DFT results

Task: estimate the r²SCAN result for AcCdInO4 in Pmc21.
Answer: D_calc 8.36 g cm⁻³, energy above the lowest-energy combination of other phases 135 meV atom⁻¹ and E_coh per atom 4.84 eV atom⁻¹

Q: What does r2SCAN+U give for monoclinic strontium iron neptunium oxide Sr₂FeNpO₆ in P2₁/c?
A: The D_calc is 6.79 g cm⁻³ and the energy above the lowest-energy combination of other phases is -9 meV atom⁻¹.